Simulation summary

Task: estimate the r2SCAN result for the arsenic–vacancy pair in diamond cubic Si (in the lowest form on its migration path) (remark: this method missed its lab check).
Answer: lowest diagonal component of the elastic dipole tensor in its principal axes, for charge state -1 and a Fermi level at the valence band edge (positive if it swells the crystal) -10.6 eV, second-largest principal value of the elastic dipole tensor P$_{ij}$ at q = -1 with the Fermi level at the valence band edge (positive sign for expansion) -10.6 eV and P$_{max}$(q = -1, E$_F$ = E$_{VBM}$), largest eigenvalue of the elastic dipole tensor (positive = expansion) -1.6 eV

Q: What does HSE06 give for the oxygen vacancy in ferroelectric orthorhombic HfO$_2$ (in its lowest form at each charge) (remark: not checked against measurements)?
A: The lowest diagonal component of the elastic dipole tensor in its principal axes, for charge state +2 and a Fermi level at the valence band edge (positive if it swells the crystal) is -5.7 eV, the second-largest principal value of the elastic dipole tensor P$_{ij}$ at q = +2 with the Fermi level at the valence band edge (positive sign for expansion) is 1.2 eV and the P$_{max}$(q = +2, E$_F$ = E$_{VBM}$), largest eigenvalue of the elastic dipole tensor (positive = expansion) is 8.4 eV.

Task: estimate the HSE06 result for a phosphorus-on-silicon substitution neighboring an oxygen-on-carbon substitution in 4H-SiC [P6$_3$mc] (in its lowest form at each charge) (remark: not checked against measurements).
Answer: lowest diagonal component of the elastic dipole tensor in its principal axes, for charge state +1 and a Fermi level at the valence band edge (positive if it swells the crystal) -9.9 eV, second-largest principal value of the elastic dipole tensor P$_{ij}$ at q = +1 with the Fermi level at the valence band edge (positive sign for expansion) -4.3 eV and P$_{max}$(q = +1, E$_F$ = E$_{VBM}$), largest eigenvalue of the elastic dipole tensor (positive = expansion) 16.7 eV

Q: What does r2SCAN give for a sulfur-on-nitrogen substitution in wurtzite AlN (in its lowest form at each charge) (remark: not checked against measurements)?
A: The lowest diagonal component of the elastic dipole tensor in its principal axes, for charge state +1 and a Fermi level at the valence band edge (positive if it swells the crystal) is 13.3 eV, the second-largest principal value of the elastic dipole tensor P$_{ij}$ at q = +1 with the Fermi level at the valence band edge (positive sign for expansion) is 13.3 eV and the P$_{max}$(q = +1, E$_F$ = E$_{VBM}$), largest eigenvalue of the elastic dipole tensor (positive = expansion) is 21.3 eV.